DFT results

Within HSE06 hybrid DFT, orthorhombic In4Al2B2SbAs7 (Amm2, #38) (remark: doubtful: it includes the strain energy of another functional's geometry) is found to have a mixing energy relative to In2AlBSb4 and In2AlBAs4 in the Pmm2 structure of -10.05 meV/atom.